## ScRhPdCu (Pmmm, no. 47)
PBEsol results
remark: without LO-TO splitting
top optical phonon: 247 cm⁻¹

## InAsO3 (R3m, no. 160)
PET-MAD-S 1.6 (machine-learned potential) results
elastic constant C44: 15.97 GPa
Poisson's ratio (Hill average): 0.374
longitudinal speed of sound in a polycrystal: 4.920 km/s
transverse speed of sound in a polycrystal: 2.206 km/s
elastic Debye temperature: 297.3 K